## In$_3$CuLa$_2$ (space group Pmm2)
r2SCAN results
⟨V$_{Bader}$⟩(La): 24.9 Å3
⟨V$_{Bader}$⟩(Cu): 21.9 Å3
⟨V$_{Bader}$⟩(In): 29.6 Å3